Simulation summary

| Crystal | Symmetry | Theory | Remark | Mixing energy relative to Ga4AlPAs4 and In4AlPAs4 in the Imm2 structure [meV per atom] |
|---|---|---|---|---|
| monoclinic ordered In0.6Ga0.2Al0.2P0.2As0.8 | #8 | LDA | doubtful: it includes the strain energy of another functional's geometry | 4.141 |